DFT results

O₂Si-back-bonded Si dangling bond near the SiO2/Si(110) interface, 1.4 Å into the amorphous SiO2 from interface 1, total charge 0, reaction: Si• + H2 → Si-H + H by HSE06 + transition-state theory with a kT/h prefactor (remark: one path at one site in one model; the released atom ends up bonded, not free; this method missed its lab check) → base-10 logarithm of the zero-point-corrected forward rate in s⁻¹ at 125 °C 3.7, base-10 logarithm of the zero-point-corrected forward rate in s⁻¹ at 400 °C 7.7, common logarithm of the zero-point-corrected back-reaction rate in s⁻¹ at 125 °C 4.0, common logarithm of the zero-point-corrected back-reaction rate in s⁻¹ at 400 °C 7.9
dangling bond of C3≡Si• type near the SiO2 interface with both polar faces of 4H-SiC (model 3), 0.6 Å into the 4H-SiC from interface 1, the Si face, (0001), of 4H-SiC against SiO2, total charge +1, reaction: Si-H + H in a bond of the channel → bare Si + H2 by HISS + transition-state theory with a kT/h prefactor (remark: one path at one site in one model; the same calculation in HSE06 missed its lab check) → base-10 logarithm of the zero-point-corrected forward rate in s⁻¹ at 125 °C -2.0, base-10 logarithm of the zero-point-corrected forward rate in s⁻¹ at 400 °C 4.3, common logarithm of the zero-point-corrected back-reaction rate in s⁻¹ at 125 °C -1.5, common logarithm of the zero-point-corrected back-reaction rate in s⁻¹ at 400 °C 4.6